Simulation summary

Within r²SCAN, Ga<sub>2</sub>Rh<sub>2</sub>La in P4/nmm is found to have a volume of 18.8 Å³ per atom.

Pu2BrCl4 in R-3m was studied in r2SCAN+rVV10, where its volume equals 28.8 Å³ per atom.

Within r2SCAN+rVV10, LiCsGeP<sub>2</sub> in C2/m is found to have a volume of 25.4 Å³ per atom.

Within r²SCAN, YbBPO<sub>5</sub> in P3<sub>2</sub>21 is found to have a volume of 10.8 Å³ per atom.